Computed values

Compound	System	Functional	Remark	Result
Al(CH3CH(CH2)CH3)Br* → AlBr* + CH3CH(CH2)CH3* on the Al-terminated Al3Ta(110) surface	-	rev-vdW-DF2	-	Al-C distance in the transition state (breaking bond) 2.42 Å; magnitude of the transition state's imaginary frequency (rigid slab) 57 cm-1; net Bader charge on the adsorbate in the transition state -0.78 e; zero-point correction to the forward barrier -0.02 eV
reaction Al(C2H5)(Cp)* → Al(C2H5)* + (Cp)* on Al-terminated θ-CuAl2(001)	-	rev-vdW-DF2	the saddle has no imaginary mode on a rigid slab	Al-C distance in the transition state (breaking bond) 2.83 Å; zero-point correction to the forward barrier 0.00 eV
fragmentation of the adsorbed aluminum amidinate Al(Me-amd)(C2H5)2 into adsorbed Al(Me-amd)(C2H5) and adsorbed C2H5 on RhAl(110) terminated by a plane of aluminum and rhodium atoms	Me-amd: N,N'-dimethylacetamidinate	rev-vdW-DF2	-	Al-C distance in the transition state (breaking bond) 2.81 Å; magnitude of the transition state's imaginary frequency (rigid slab) 89 cm-1; net Bader charge on the adsorbate in the transition state 0.17 e; zero-point correction to the forward barrier 0.02 eV
Al(CH3CH(CH2)CH3)(Cp)_ads → Al(Cp)_ads + CH3CH(CH2)CH3_ads on NiAl(110) (Al/Ni termination, Cp = cyclopentadienyl)	-	rev-vdW-DF2	-	Al-C distance in the transition state (breaking bond) 2.73 Å; magnitude of the transition state's imaginary frequency (rigid slab) 81 cm-1; net Bader charge on the adsorbate in the transition state 0.08 e; zero-point correction to the forward barrier -0.01 eV